Simulation summary

When Ti4TaCN4 (Imm2) is calculated with DFT-PBE, the energy of formation is -1.42 eV per atom. We ran PBE+U on SrCoAsO5 (C2) and found that its lattice constant a is 12.74 Å, its lattice constant b is 7.465 Å, its lattice constant c is 7.399 Å and its β of the conventional cell is 90.10 °. When orthorhombic nickel germanide (Pnma) is calculated with DFT (LDA), the energy of formation is -0.31 eV per atom. We ran DFT-PBE on Al2PAs (P-4m2) (+1.2% biaxial strain in the (001) plane) and found that its lattice constant a is 4.020 Å, its lattice constant c is 5.551 Å, its density is 2.959 g/cm³, its mean distance to the nearest neighbour is 2.428 Å, its shortest distance from As to its first shell of neighbours is 2.472 Å and its longest distance from As to its first shell of neighbours is 2.472 Å. When Sc2InN3 (P-3m1) is calculated with DFT-PBEsol, the mean electron mass is 0.51 electron masses. When molybdenum dioxide (MoO2) (P4_2/mnm) (constrained to the PbO2 lattice) is calculated with DFT-r2SCAN, the density of states within about 0.2 eV of the Fermi level is 0.227 states/eV per atom, the spin polarisation near the Fermi level is 100 % and the largest spin moment on one atom is 1.974 μB. We ran rev-vdW-DF2 on WVSe3Te (P3m1) and found that its density of states within about 0.4 eV of the Fermi level is 0.350 states/eV per atom, its spin polarisation near the Fermi level is -22.10 % and its largest spin moment on one atom is 0.864 μB. We ran DFT-PBEsol on ordered Hf0.4Zr0.4Ti0.2N (Immm) (-3% (010) biaxial strain) and found that its lattice constant a is 3.066 Å, its lattice constant b is 4.532 Å, its lattice constant c is 15.34 Å, its density is 10.24 g/cm³, its mean distance to the nearest neighbour is 2.150 Å and its shortest distance from Ti to its first shell of neighbours is 2.121 Å. When Sr2BiTaO6 (R-3) (+3% biaxial strain in the (0001) plane, other dimensions held) is calculated with DFT-PBEsol (remark: without LO-TO splitting), the top optical phonon is 704 cm⁻¹. When GeSi5 (Pmma) (uniaxial strain ε = -1.6% along [010]) is calculated with Tersoff (force field), the volume is 20.3 Å³ per atom. When Sr3CdIrO6 (R-3c) (-0.8% (0001) biaxial strain) is calculated with DFT (LDA), the largest spin moment on one atom is 0.267 μB, the energy relative to the unstrained cell is 1.298 meV/atom and the mean in-plane stress, positive in tension is -1.892 GPa. We ran DFT-PBEsol on MgGeNP (P3m1) (uniaxial strain ε = -1% along [11-20]) and found that its calculated band gap is 1.15 eV.